First-principles data

Formula  System  Theory  Remark  Result
fluorinated bixbyite In₂O₃(111) with 3.4 bridging F/nm², after substituting 2 F for each of 2.3 O/nm²  reaction O(surface) + F2(g) → 2 F(surface) + 1/2 O2(g), simulation cell with a 1.78 nm² cross-section parallel to the surface  RPBE//r²SCAN+rVV10  not checked against measurements; a rebuilt layer, which a real surface needn't reach  cumulative average reaction energy up to this coverage, starting from zero -3.89 eV
m-HfO₂(1̄11) with 2.3 terminal and 2.3 bridging OH nm⁻², after F substitution of 3.1 OH nm⁻²  reaction OH(surface) + 1/2 F2(g) → F(surface) + 1/2 O2(g) + 1/2 H2(g), simulation cell with a 1.31 nm² cross-section parallel to the surface  rev-vdW-DF2//r²SCAN+rVV10  not checked against measurements  cumulative average reaction energy up to this coverage, starting from zero -0.72 eV
initially bare Al(110), after adsorbing 17.8 O per nm²  reaction H2O(g) → O(surface) + H2(g), 0.90 nm² cell  RPBE//r²SCAN+rVV10  r2SCAN+rVV10 missed its lab check; a rebuilt layer, which a real surface needn't reach  cumulative average reaction energy up to this coverage, starting from zero -1.96 eV
alpha-Al₂O₃ (0001) bearing 15.3 bridging OH per nm², with 5.1 OH per nm² replaced by Cl  reaction OH(surface) + 1/2 Cl2(g) → Cl(surface) + 1/2 O2(g) + 1/2 H2(g), simulation cell with a 1.37 nm² cross-section parallel to the surface  r²SCAN+rVV10  not checked against measurements; a rebuilt layer, which a real surface needn't reach  cumulative average reaction energy up to this coverage, starting from zero 1.90 eV
Cu(110) slab, initially bare, with Cl surface coverage of 5.6 atoms per square nanometre  reaction Cl(g) → Cl(surface), simulation cell with a 0.72 nm² cross-section parallel to the surface  r²SCAN+rVV10  this method missed its lab check  cumulative average reaction energy up to this coverage, starting from zero -3.88 eV
TiO₂ (anatase) (101) surface, clean before treatment, with O loss of 2.6 atoms/nm² compensated by 2 Br per lost O  reaction O(surface) + 2 HBr(g) → 2 Br(surface) + H2O(g), simulation cell with a 1.16 nm² cross-section parallel to the surface  r²SCAN+rVV10  not checked against measurements  cumulative average reaction energy up to this coverage, starting from zero -1.13 eV; average ΔE of reaction over the coverage range from 1.7 per nm² to the present coverage -1.18 eV
partially F-substituted Si(111):Cl (one Cl per top Si atom, 7.8 Cl nm⁻² exchanged for F)  reaction Cl(surface) + 1/2 F2(g) → F(surface) + 1/2 Cl2(g), simulation cell with a 1.15 nm² cross-section parallel to the surface  RPBE//r²SCAN+rVV10  r2SCAN+rVV10 missed its lab check on metals  cumulative average reaction energy up to this coverage, starting from zero -2.06 eV
initially clean β-Si₃N₄(101̄0) surface after adsorption of 6.8 HF molecules per nm²  reaction HF(g) → HF(surface, split or whole), simulation cell with a 1.32 nm² cross-section parallel to the surface  RPBE//r²SCAN+rVV10  not checked against measurements; a rebuilt layer, which a real surface needn't reach  cumulative average reaction energy up to this coverage, starting from zero -2.87 eV; average ΔE of reaction over the coverage range from 4.5 per nm² to the present coverage -0.51 eV